## tetragonal MgCu₂ZrC₂ [P4/mmm]
DFT-LDA results
density of states within about 0.4 eV of the Fermi level: 0.484 states/eV per atom

## cubic AcH₂ [Fm3̄m], neutral Va(H), 48-atom cell, H-rich growth conditions
DFT (r2SCAN) results
formation energy: 1.50 eV

## rhombohedral LiMg₂Mn₃O₈ [R3m]
DFT (PBE) results
net magnetic moment: 0.57 μB per atom

## trigonal Cu₂InScO₄ [P3̄m1]
r2SCAN+D3(BJ) results
formation energy: -1.96 eV per atom